According to PET-MAD-S 1.6 (machine-learned potential), the (111) surface of CaF2 (Fm-3m) (12.5 Å film) has a γ_surf of 0.50 J/m². Experimentally, the (111) surface of CaF2 (Fm-3m) has a surface energy of 0.45 J/m² (single crystal, (111) face, low temperature, cleavage).
At the DFT (PBEsol) level, the NbRu3Al2 (010) surface (Cmmm) (6.4 Å film) shows a γ_surf of 2.44 J/m².
According to MS2, a (001) slab of rhodium monosilicide (RhSi) (P21/c) (10.2 Å film) (remark: doubtful: it includes the strain energy of another functional's geometry) has a γ_surf of 1.74 J/m².
At the MACE-MPA-0 (machine-learned potential) level, the Hf2Zr2CN3 (11-20) surface (P-3m1) (4.7 Å film) shows a γ_surf of 2.49 J/m².
According to DFT (PBEsol), the TaWC (11-20) surface (P3m1) (6.1 Å film) has a γ_surf of 3.83 J/m².
According to DFT (r2SCAN), the wurtzite zinc telluride (11-20) surface (8.6 Å film) (remark: doubtful: it includes the strain energy of another functional's geometry) has a γ_surf of 0.27 J/m². When ZnTe (F-43m) is measured, the surface energy is 0.56 J/m² ((110) face, fracture energy, fracture experiments).
According to PET-OMAD-S (machine-learned potential), the (001) surface of C49 TiSi2 (Cmcm) (5.4 Å film) has a γ_surf of 1.94 J/m².
At the PET-OMat-S (machine-learned potential) level, the fluorite-type nickel disilicide (110) surface (17.3 Å film) shows a γ_surf of 1.09 J/m².